crystal	space group	system	method	remark	result
Mg2GeSiP4	I-4	-	DFT-HSE06	-	computed energy gap 2.1 eV
ordered Ga<sub>0.25</sub>Al<sub>0.75</sub>Sb	Amm2, No. 38	-	r²SCAN0	-	computed energy gap 2.0 eV
ordered Cd<sub>0.75</sub>Zn<sub>0.25</sub>O	P-43m, No. 215	-	DFT-r2SCAN	without LO-TO splitting	highest-frequency Γ mode without LO–TO splitting 507 cm-1
pyrochlore Ca<sub>2</sub>O<sub>7</sub>Ta<sub>2</sub>	-	at 7.5 GPa	DFT-r2SCAN	-	computed energy gap 2.8 eV
CGe<sub>3</sub>Pb<sub>2</sub>	Cm, No. 8	at 6 GPa	DFT (LDA)	without LO-TO splitting	highest-frequency Γ mode without LO–TO splitting 668 cm-1
ordered Sn<sub>0.2</sub>Ge<sub>0.4</sub>Si<sub>0.4</sub>	Imm2, No. 44	-	optPBE-vdW	-	enthalpy of formation 0.1 eV atom⁻¹
Au<sub>3</sub>Se<sub>2</sub>TaTe<sub>2</sub>	Cmm2, No. 35	-	MS2	-	computed energy gap 0.7 eV
BiO<sub>2</sub>S<sub>2</sub>Sb	Cmcm, No. 63	-	DFT-HSE06	-	CBM effective mass 0.36 m0
Al<sub>2</sub>InNP<sub>2</sub>	Imm2, No. 44	-	PET-OMat-S+D3(BJ) (machine-learned potential)	without LO-TO splitting	highest-frequency Γ mode without LO–TO splitting 716 cm-1
Mg2AuZn3	R-3m	-	DFT-HSE06	doubtful: it includes the strain energy of another functional's geometry	enthalpy of formation -0.3 eV atom⁻¹
AsClMg<sub>2</sub>	P4/mmm, No. 123	-	vdW-DF2	-	computed energy gap 0.0 eV
SnTi<sub>2</sub>	I4/mmm, No. 139	-	DFT-PBEsol	-	in-plane ρ<sub>0</sub> × λ (⊥ c) 19.58 10⁻¹⁶ Ω m²; (ρλ)_c 11.93 10⁻¹⁶ Ω m²